First-principles data

[MACE-MPA-0 (machine-learned potential)] RhPdBaGe₂ [C2, No. 5]: bulk modulus = 60 GPa
[DFT (PBEsol)] Fe₂BeSi [Fm3̄m, No. 225], cell parameters taken from CoFe₂Si: net magnetic moment = 0.30 μB/atom
[PBEsol+U] ULiO₃ [R3̄c, No. 167]: hole mass (harmonic mean over directions) = 2.049 m_e, largest spin moment on one atom = 1.091 μB
[r2SCAN meta-GGA] CdRbSbCl₆ [P312, No. 149]: calculated band gap = 3.81 eV
[MACE-MPA-0 (machine-learned potential)] Cd₅SSeTe₃ [R3m, No. 160]: volume = 33.3 Å³/atom
[PET-OMAD-S (machine-learned potential)] Sn₂GeC [P6̄m2, No. 187]: volume = 22.5 Å³/atom
[r2SCAN meta-GGA] CSi4 [I-4m2]: density of states within about 0.2 eV of the Fermi level = 0.063 states/eV per atom
[DFT (PBEsol)] V10Ru [C2/m]: density of states within about 0.4 eV of the Fermi level = 1.273 states/eV per atom, shear modulus (Hill average) = 50.90 GPa, Young's modulus (Hill average) = 141.4 GPa, Poisson's ratio (Hill average) = 0.390, longitudinal speed of sound in a polycrystal = 6.277 km/s, transverse speed of sound in a polycrystal = 2.670 km/s
[PBEsol+DMFT] BiCu₆SbSe₈ [Amm2, No. 38], +3.6% isotropic strain within the (001) plane (remark: doubtful: differences from other cells or methods may come from unequal k-meshes, smearings or other settings): largest lasting moment of a d shell in the paramagnet = 0.014 μB, largest instantaneous moment of a d shell = 0.348 μB, mass enhancement of the quasiparticles = 1.001
[WC] Pt2ZrTeSe5 [Cm]: volume = 23.7 Å³/atom
[DFT (PBEsol)] In₃Sr₇O₂ [Cmmm, No. 65], -2% [100] uniaxial strain: volume = 27.5 Å³/atom
[r2SCAN meta-GGA] ZnSnMg₂Se₄ [C2/m, No. 12]: volume = 21.9 Å³/atom